Computed values

| crystal | symmetry | system | theory | remark | result |
|---|---|---|---|---|---|
| ordered TiNbGe3.5Si0.5 | C2, No. 5 | neutral Nb vacancy defect (next to 8 Ge and 2 Si), 24-atom cell | vdW-DF3-opt1 | - | density of states N(E) averaged over approximately EF ± 0.4 eV 0.394 states/eV per atom |
| PtIn2 intermetallic | Fm-3m, No. 225 | Hg at the In position, 1 in 16 | r2SCAN-L | - | density of states N(E) averaged over approximately EF ± 0.4 eV 0.403 states/eV per atom |
| palladium indium antimonide (Pd14InSb) | P4/mmm, No. 123 | neutral antisite In on the Pd sublattice (site 4 of 5), 32-atom cell | r²SCAN | - | density of states N(E) averaged over approximately EF ± 0.4 eV 0.879 states/eV per atom |
| ikunolite (Bi4S3) | R-3m, No. 166 | Se at the S position (6-fold site), 1 in 12 | r²SCAN | - | density of states N(E) averaged over approximately EF ± 0.4 eV 0.174 states/eV per atom |
| NiCu6Zn intermetallic | P4/mmm, No. 123 | neutral Zn vacancy defect, 32-atom cell | vdW-DF3-opt1 | - | density of states N(E) averaged over approximately EF ± 0.4 eV 0.390 states/eV per atom |
| Y2Ni3Cu | P63/mmc | - | r²SCAN | - | density of states N(E) averaged over approximately EF ± 0.4 eV 0.571 states/eV per atom |
| platinum palladium antimonide (Pt4Pd3Sb) | C2/m, No. 12 | Pb at the Sb position, 1 in 4 | GGA-PBEsol | doubtful: the k-mesh, or the interpolation on it, may be too coarse | density of states N(E) averaged over approximately EF ± 0.4 eV 1.019 states/eV per atom |
| CrIr3 intermetallic | Pm-3m, No. 221 | Ta at the Ir position, 1 in 24 | r²SCAN | - | density of states N(E) averaged over approximately EF ± 0.4 eV 0.708 states/eV per atom; electron spin polarization in an energy window around EF 30.78 %; total spin magnetic moment of the cell 12.52 Bohr magnetons; largest local magnetic moment (spin contribution) 2.494 Bohr magnetons |
| TaSn3SSe7 | Pm | neutral O interstitial, 24-atom cell | HSE03 | - | density of states N(E) averaged over approximately EF ± 0.4 eV 0.122 states/eV per atom |
| MgZn2Al2 intermetallic | I4/mmm, No. 139 | Ag at the Zn position, 1 in 10 | HSE | - | density of states N(E) averaged over approximately EF ± 0.4 eV 0.274 states/eV per atom |
| FeIr7 | I4/mmm | Mn substituting for Fe, 1 in 4 | GGA-PBEsol | - | density of states N(E) averaged over approximately EF ± 0.4 eV 0.948 states/eV per atom; electron spin polarization in an energy window around EF -2.30 %; largest local magnetic moment (spin contribution) 2.772 Bohr magnetons |
| HfTiMnRu | F-43m | - | WC | - | density of states N(E) averaged over approximately EF ± 0.4 eV 0.849 states/eV per atom; electron spin polarization in an energy window around EF -21.78 %; largest local magnetic moment (spin contribution) 0.405 Bohr magnetons; magneto-crystalline anisotropy energy per atom (positive values indicate an easy axis) 0.000 meV atom⁻¹; E_MCA/V (easy axis positive) 0.000 MJ/m³; mL (most magnetic element) 0.019 Bohr magnetons |